compound, case, theory, remark, result
"freestanding Hf0.5Zr0.5O2 membrane with (010) faces and 6 cation layers, derived from the polar oIII polymorph (Pca2_1)", "spontaneous polarization along c, Hf/Zr/Hf/Zr plane sequence, top and bottom surfaces each with 1 HF added per 27 Å²", HSE06 on r²SCAN+rVV10 geometries, not checked against measurements; the bare film is only metastable, E_ads per HF on the clean slab (negative if exothermic) -2.230 eV
"freestanding ZrO2 membrane with (001) faces and 6 cation layers, derived from the polar oIII polymorph (Pca2_1)", "polar axis along c, 1 H2O adsorbed on each surface and 1 H⁺ transferred from the positive to the negative surface per 27 Å² cell", HSE06 on r²SCAN+rVV10 geometries, "not checked against measurements; rough, as the bare film leaves this phase", H2O adsorption energy per cell relative to the bare film (negative = favorable) -1.989 eV
"freestanding HfO2 membrane with (101) faces and 8 cation layers, derived from the polar oIII polymorph (Pca2_1)", "polar direction c, N-for-O substitution on the positive side and F-for-O on the negative side, each at 1 per 36 Å²", r²SCAN on r²SCAN+rVV10 geometries, not checked against measurements; the bare film is only metastable, "energy change from the bare film (per pair of charges put on the faces, taking up HF and NH3 and giving off H2O, negative if favorable) -0.461 eV"
freestanding AlN thin film with (0001) orientation and 6 cation layers derived from the wurtzite structure (P63mc), "3 each of Cl⁻ and H⁺ adsorbed on the positive and negative surfaces, respectively, per 2×2 cell of 33 Å²", r²SCAN on r²SCAN+rVV10 geometries, not checked against measurements; the bare film is only metastable, formation energy per pair of surface charges from the clean film and HCl (negative when energetically favoured) -5.212 eV